First-principles data

Crystal  Space group  System  Method  Remark  Result
Ta4B3Sn  P63/mmc  neutral Ta vacancy (3-fold site), 48-atom cell, from the pure elements  SevenNet-0 (machine-learned potential)  -  E_form 3.03 eV
Pd2Te3  P-3m1  -  HSE06  doubtful: it includes the strain energy of another functional's geometry  heat of formation -0.42 eV per atom
Cd2HgSe3  R3  neutral V_Cd defect (site 2 of 2), 24-atom supercell, elemental reference states  HSE06  doubtful: it includes the strain energy of another functional's geometry  E_form 4.20 eV
1T-VS2  P-3m1  -  PBEsol+DMFT  -  long-time d-shell moment in the paramagnet (maximum over sites) 0.447 Bohr magnetons; largest instantaneous d-shell magnetic moment 1.834 Bohr magnetons; quasiparticle mass enhancement 1.438